Calculated properties

compound	space group	case	functional	remark	surface energy per unit area [J m⁻²]
tetragonal CoNi3(110)	P4/mmm	3.5 Å slab	optPBE-vdW	doubtful: it includes the strain energy of another functional's geometry	2.34
Heusler Cu2InMn(110)	-	8.6 Å slab	SCAN+rVV10	doubtful: it includes the strain energy of another functional's geometry	1.36
orthorhombic GeSi5VW2(010)	Fmm2	13.6 Å slab	PET-MAD-S 1.6 (machine-learned potential)	-	2.36
thenardite-type Cd2O4Si(001)	-	5.9 Å slab	MACE-MPA-0 (machine-learned potential)	-	0.72
hexagonal AlHfNiPd(11-20)	P-6m2	4.1 Å slab	HSE06	doubtful: it includes the strain energy of another functional's geometry	1.93
cubic MoV(110)	Pm-3m	6.4 Å slab	r²SCAN+rVV10	doubtful: it includes the strain energy of another functional's geometry	3.28
tetragonal Se2TeZn3(100)	I-4m2	8.2 Å slab	LDA	doubtful: it includes the strain energy of another functional's geometry	0.45
tetragonal La2MgP2(100)	P4/mbm	11.5 Å slab	HSE06	doubtful: it includes the strain energy of another functional's geometry	1.55
cubic MgPd2Zr(110)	Fm-3m	11.4 Å slab	GGA-PBEsol	-	1.49
tetragonal CoGeZr(100)	P4/nmm	3.8 Å slab	WC	doubtful: it includes the strain energy of another functional's geometry	2.30
hexagonal Mg3Zr4(0001)	P63/m	7.5 Å slab	PET-OMAD-S (machine-learned potential)	-	1.31
tetragonal Ir4NiRu4(110)	I4/mmm	11.3 Å slab	vdW-DF3-opt2	doubtful: it includes the strain energy of another functional's geometry	3.63